Simulation summary

- AlGa5NP2As3 in Cm, #8: r²SCAN density 4.792 g/cm³, mean distance to the nearest neighbour 2.250 Å, lattice constant a 14.20 Å, lattice constant b 3.790 Å, lattice constant c 9.054 Å, β of the conventional cell 105.9 °
- Sc3In4GaBAl3N12 in P3, #143: r²SCAN density 5.077 g/cm³, mean distance to the nearest neighbour 1.917 Å, lattice constant a 5.735 Å, lattice constant c 10.61 Å, mean distance from Ga to its 4 nearest neighbours 1.947 Å, mean distance from In to its 4 nearest neighbours 2.151 Å
- Th2Al5Pt in Amm2: r²SCAN density 7.883 g/cm³, mean distance to the nearest neighbour 2.778 Å, lattice constant b 6.656 Å, lattice constant c 11.37 Å, mean distance from Pt to its 12 nearest neighbours 3.053 Å, mean distance from Al to its 12 nearest neighbours 3.078 Å
- lutetium aluminum gallium oxide (LuAlGa2O6) in Cm, #8: GGA-PBEsol density 6.163 g/cm³, mean distance to the nearest neighbour 1.865 Å, lattice constant a 11.49 Å, lattice constant b 3.174 Å, lattice constant c 6.847 Å, β of the conventional cell 109.2 °
- NiRhAs2Se6 in C2: rev-vdW-DF2 density 5.974 g/cm³, mean distance to the nearest neighbour 2.458 Å, lattice constant a 6.435 Å, lattice constant b 11.17 Å, lattice constant c 6.396 Å, β of the conventional cell 108.2 °
- Cd4S3O in P-43m, #215: GGA-PBEsol density 5.258 g/cm³, mean distance to the nearest neighbour 2.334 Å, lattice constant a 5.619 Å, mean distance from O to its 4 nearest neighbours 2.230 Å, mean distance from S to its 4 nearest neighbours 2.508 Å
- Hf3GeSi4O16 in P1, #1: GGA-PBEsol density 3.892 g/cm³, mean distance to the nearest neighbour 1.698 Å, lattice constant a 7.352 Å, lattice constant b 7.446 Å, lattice constant c 7.696 Å, mean distance from Hf to its 4 nearest neighbours 1.966 Å
- Ba2SrCaTi4O12 in I4/mmm, #139: GGA-PBE density 5.199 g/cm³, mean distance to the nearest neighbour 2.148 Å, lattice constant a 7.957 Å, lattice constant c 7.929 Å, mean distance from Sr to its 12 nearest neighbours 2.797 Å, mean distance from Ca to its 12 nearest neighbours 2.785 Å